First-principles data

compound, system, functional, remark, result
C at the coincidence interface of Al(111) with Al2-terminated α-Al2O3(0001), "area per solute 0.83 nm², supercell with 3:1 surface cells, rotation angle 30°, in-plane strains in Al₂O₃ of 2.8% and 2.8%", r²SCAN, "not checked against measurements; an idealized interface, with no sites tried inside the Al2O3; the interface's composition is only metastable; a lower, rearranged form isn't counted", impurity segregation energy at the preferred site with respect to an interstitial position in bulk Al (negative = exothermic) -0.68 eV
O-doped Σ11 (113)[11̄0] symmetric tilt grain boundary in fcc Al, "most stable interstitial segregation site, A = 0.93 nm² per solute atom", r²SCAN, this method missed its lab check, energy change on moving the solute from an interstitial site in bulk Al to the segregation site -0.11 eV
H at the Al(111)/TiN(111) coincidence interface with Ti-terminated TiN, "area per solute 0.90 nm², supercell with 13:12 surface cells, rotation angle 16.1°, in-plane strains in TiN of -1.7% and -1.7%", PBEsol, "not checked against measurements; an idealized interface, with no sites tried inside the TiN", impurity segregation energy at the preferred site with respect to an interstitial position in bulk Al (negative = exothermic) -0.65 eV